First-principles data

formula, space group, case, functional, remark, enthalpy relative to the C2/c phase [meV per atom]
AsS, Fm-3m, at 4.5 GPa, PET-OMat-S (machine-learned potential), doubtful: it includes the strain energy of another functional's geometry, 202.9